r2SCAN meta-GGA run on Mn3LiC in Pm-3m finished: B_0 = 87 GPa